We ran GW (G0W0 from HSE06) on tetragonal GeS$_2$ in P4$_2$/nmc, #137 and found that its threshold energy for strong absorption (10 per micrometer) is 5.020 eV, its reflectivity at 589 nm is 16.69 %, its refractive index at 589 nm is 2.381, its 589 nm extinction coefficient is 0.000, its refractive index at 193 nm is 3.609 and its 193 nm extinction coefficient is 1.199. In experiments on GeS2 (amorphous), the refractive index is 2.2 (at 589 nm).